Q: What does LAK on r2SCAN geometries give for a Ga atom (with a share of the trapped electrons; neighbours O at 1.87, 1.87 and 1.98 Å; nearest metal In at 2.60 Å; 1.51 Å from the defect) at an O vacancy holding one H (charge -1; as H on metal; the missing O was bonded to 2 In and 1 Ga; nearest metals Ga at 1.5 Å, In at 1.8 Å, In at 2.3 Å, Zn at 3.1 Å and Zn at 3.2 Å) in InGaZnO4 quenched into the amorphous state at 3 K ps⁻¹ (remark: such values missed their lab check; a learned potential made the glass; it may ionize in a larger cell; metals trap two of the electrons, and in HSE06 such forms are almost never as stable as charge +1; the sign means little, as η is near 1)?
A: The ⁷¹Ga C_Q is -23.0 MHz and the asymmetry ηQ of the quadrupole coupling tensor is 0.89.